{"formula": "antiphase boundary on (0 1 1) with displacement vector 1/2[1 0 0] in fluorite NiSi2", "xc": "DFT (r2SCAN)", "ΔV/A [Å]": 0.10, "minimum Si-Si distance [Å]": 2.41, "shortest Si–Ni interatomic distance [Å]": 2.31, "minimum Ni-Ni distance [Å]": 2.61}